Calculated properties

thortveitite-type In2Ge2O7 in C2/m, Ca substituting for In, 1 in 6; r2SCAN+rVV10; substitutional energy -1.22 eV
Pb4Sn3Te7 in P-1, neutral vacant Te site (Va_Te) (next to 2 Pb and 4 Sn), 28-atom cell, chemical potentials of the pure elements; LDA (remark: doubtful: it includes the strain energy of another functional's geometry); E_form 2.28 eV
Ti4Nb2Mo (001) in P-1, d_slab = 12.1 Å; PBEsol; WF 3.99 eV
NaPbIrH6 in F-43m, (110) surface, 5.2 Å film; MACE-MPA-0 (machine-learned potential); surface energy σ 0.19 J/m^2
HfPtSi in Pnma, Si-site Ge (Ge_Si), substituted fraction x = 1/8; r2SCANh+SOC; theoretical HOMO-LUMO gap 0.000 eV
WPd4 in I4/m; BEEF-vdW; mean atomic volume 15.4 A^3/atom
Na2TiTeO6 in R3, neutral vacant Ti site (Va_Ti), calculated in a cell of 40 atoms; DSH (remark: doubtful); theoretical max. energy gap near E_F 2.089 eV
SrZrO3 in Pnma, S substituting for O (site 2 of 2), 1 in 24; LDA; theoretical max. energy gap near E_F 3.054 eV; theoretical HOMO-LUMO gap 3.054 eV